First-principles data

formula; symmetry; functional; θD^el [K]
ordered LiNbSe1.5S0.5; P3m1; DFT (PBEsol); 393.3
ordered Ba0.25Ca0.75Te; Cmmm; BLYP; 227.6